{"formula": "Y-Ac-Rh-Au compound Y5Ac4Rh3Au3", "sg": "R3", "xc": "r2SCAN", "rms group velocity of electrons at the Fermi energy [10⁵ m/s]": 1.64}
{"formula": "Ca2BrF2", "sg": "R-3m", "xc": "optB86b-vdW", "magnetic moment per atom [μB per atom]": 0.00}
{"formula": "OsSeS", "sg": "Pmn21", "xc": "r2SCAN", "mean atomic volume [Å³ per atom]": 17.0}
{"formula": "Ti2CN", "sg": "P63/mmc", "xc": "r2SCAN", "mean atomic volume [Å³ per atom]": 10.0}
{"formula": "Li-Pt-Sn compound LiPt3Sn2", "sg": "P6/mmm", "xc": "phonons alone in PBEsol, at 300 K", "electron λ_mfp(300 K) [nm]": 18.5}
{"formula": "TaO2F", "sg": "Cc", "xc": "r²SCAN+rVV10", "highest zone-centre vibrational wavenumber excluding the longitudinal-optical (LO) shift [cm⁻¹]": 1024, "phonon frequency ω of the strongest Raman-active mode with 120 < ω < 400 cm⁻¹ [cm⁻¹]": 330, "scattering efficiency S of the strongest band at Raman shifts from 120 to 400 cm⁻¹ [10⁻⁹ per cm and steradian]": 46.3, "differential Raman cross-section per unit volume summed over all non-LO lines between 120 and 400 cm⁻¹ [10⁻⁹ per cm and steradian]": 258.0, "integrated intensity of the strongest Raman peak between 120 and 400 cm⁻¹ relative to the whole spectrum [%]": 13}
{"formula": "Sc2V3Si4 (scandium vanadium silicide)", "sg": "P41212", "xc": "r2SCAN", "E_form [eV per atom]": -0.78}
{"formula": "TiGeO4", "sg": "P2/c", "xc": "PBEsol", "remark": "without LO-TO splitting", "highest-frequency Γ mode without LO–TO splitting [cm⁻¹]": 781}